DFT results

r2SCAN gives TaC in Cmcm a ρ_calc of 12.99 g/cm³, a mean distance to the closest neighbouring atom of 2.185 angstrom, a lattice constant a of 3.119 angstrom, a b-axis lattice constant of 10.29 angstrom, a unit cell dimension c of 3.074 angstrom and a ⟨d_NN⟩ (C site, 2-fold coordination) of 2.187 angstrom. Measurements on TaC (face-centred cubic, Fm-3m) find a density of 14.3 g/cm³.